WPd3Cu2 [P4/mmm, No. 123], (001) plane strained biaxially by -2%
functional: r2SCAN
density of states within about 0.2 eV of the Fermi level: 0.570 states/eV per atom
mean in-plane stress, positive in tension: -4.622 GPa

GaAl4N5 [I4/m], -4.5% uniaxial strain along [100]
functional: r2SCAN
theoretical band gap: 3.99 eV